First-principles data

a Si dangling bond (backed by two N and one O) with Al in place of the Si near the interface of SiO2 on Si3N4, 0.7 Å into the amorphous Si3N4 from interface 2; DFT-HSE06 (remark: one site in one model; the glass itself may hold the carrier; includes a wider rearrangement of the stack; this method missed its lab check); transition level above valence band of amorphous Si3N4 (0/-1): 3.82 eV